Simulation summary

Task: estimate the r2SCAN result for AcUPu₂O₈ in No. 47.
Answer: calculated band gap E_g of the nonmetallic spin channel 2.76 eV

Task: estimate the r2SCAN+U result for LiBa₃Mo₂O₉ in No. 164.
Answer: calculated band gap E_g of the nonmetallic spin channel 2.98 eV

Q: What does r2SCAN+U give for LiAmVF₆ in No. 163?
A: The calculated band gap E_g of the nonmetallic spin channel is 8.21 eV.

Task: estimate the r2SCAN result for SrRhO3 in Pnma.
Answer: calculated band gap E_g of the nonmetallic spin channel 0.84 eV

Q: What does r2SCAN+U give for Fe₃W(PO₄)₆ in No. 146?
A: The calculated band gap E_g of the nonmetallic spin channel is 2.92 eV.

Task: estimate the r2SCAN+U+rVV10 result for NaAgCrBr6 in P312.
Answer: calculated band gap E_g of the nonmetallic spin channel 3.15 eV

Q: What does r2SCAN give for Rb2CoBeH6 in P-3m1?
A: The calculated band gap E_g of the nonmetallic spin channel is 2.76 eV.

Task: estimate the r2SCAN result for V₂Se₃ in No. 15.
Answer: calculated band gap E_g of the nonmetallic spin channel 0.78 eV

Q: What does r2SCAN give for NaPu₄O₁₂ in No. 12?
A: The calculated band gap E_g of the nonmetallic spin channel is 2.21 eV.

Q: What does r2SCAN+rVV10 give for RbPa₃S₆ in No. 11?
A: The calculated band gap E_g of the nonmetallic spin channel is 2.73 eV.

Q: What does r2SCAN+U+rVV10 give for Tl2CrCl4 in I4/mmm?
A: The calculated band gap E_g of the nonmetallic spin channel is 4.14 eV.

Task: estimate the r2SCAN result for Rb3Cr2US6 in C2/m.
Answer: calculated band gap E_g of the nonmetallic spin channel 2.77 eV